{"compound": "reaction Rh(hfac)(CO)2* → Rh(CF3C(O)CC(CF3)O)(CO)2* + H* on Rh(111) precovered with 0.6 hfac per nm²", "system": "1.57 nm² cell, hfac: hexafluoroacetylacetonate", "method": "optB88-vdW//rev-vdW-DF2", "remark": "the same calculation in rev-vdW-DF2 missed its lab check on clean surfaces' barriers", "energy barrier for the surface reaction from the adsorbed initial state [eV]": 1.43, "saddle-point energy with respect to the gaseous reactant [eV]": -1.91, "coverage-induced shift of the transition-state energy from its clean-surface value, both relative to the gas phase [eV]": 0.02}
{"compound": "O–O bond cleavage (O2* → 2 O*) on Ir(111) at a Cp precoverage of 1.2 per nm²", "system": "slab area 1.61 × 10⁻¹⁴ cm² per cell", "method": "rev-vdW-DF2", "remark": "this method missed its lab check on clean surfaces' barriers", "energy barrier for the surface reaction from the adsorbed initial state [eV]": 0.10, "reverse E_a relative to isolated adsorbed products [eV]": 2.38}
{"compound": "reaction MoCp2Cl2* → Mo(cyclo[CCHCHCHCH])CpCl2* + H* on Mo(110) precovered with 6.8 Cl per nm²", "system": "slab area 1.75 × 10⁻¹⁴ cm² per cell", "method": "r²SCAN+rVV10//rev-vdW-DF2", "remark": "the same calculation in rev-vdW-DF2 missed its lab check on clean surfaces' barriers; an adsorbed state may be short-lived", "energy barrier for the surface reaction from the adsorbed initial state [eV]": 0.72}
{"compound": "CH3CH(CH3)OH* → CH3CH(CH2)OH* + H* step on the (0001) facet of Ru precovered with 0.6 p-cymene per nm²", "system": "1.59 nm² cell, cymene: p-cymene", "method": "r²SCAN+rVV10//rev-vdW-DF2", "remark": "the same calculation in rev-vdW-DF2 missed its lab check on clean surfaces' barriers", "energy barrier for the surface reaction from the adsorbed initial state [eV]": 0.67}